Simulation summary

Formula	Symmetry	Case	Functional	Remark	Result
Ta3Zr2NbN3	Cm, #8	-	DFT (r2SCAN)	-	mean distance from Nb to its 3 nearest neighbours 2.207 Å; mean distance from Zr to its 3 nearest neighbours 2.247 Å
Ni3Fe	-	(111) film, about 8 Å thick, with Co for the outermost Ni	AM05	doubtful	spin polarisation near the Fermi level -69.48 %
ordered In1.5Ga0.5O3	R3, #146	-	DFT (PBE)	-	highest zone-centre vibration of the computed cell 583.9 cm⁻¹; energy of mixing from In2O3 and Ga2O3 in the R-3c structure 19.52 meV/atom
Ge3N4	I-43d	neutral F interstitial, 28-atom cell	DFT (PBE)	-	calculated widest gap near the Fermi level 1.230 eV; calculated gap between filled and empty levels 0.000 eV
CoFe	Cmmm, #65	(100) surface, 4.2 Å thick layer	DFT (PBEsol)	-	mean distance to the nearest neighbour 2.373 Å; distance between the film's outermost nuclei 2.695 Å; shortest distance between two atoms 2.361 Å
MoSi2-type FeAl2	I4/mmm, #139	(110) surface, 8.4 Å thick layer	PET-OMat-S (machine-learned potential)	-	surface energy 1.71 J/m2
AlIn5N6	P31m, #157	(10-10) surface, 15.8 Å thick layer	DFT (LDA)	-	electron affinity 5.23 eV
LaSO	Cmce, #64	(110) surface, 13.4 Å thick layer	r2SCAN+D3(BJ)	-	surface energy 1.16 J/m2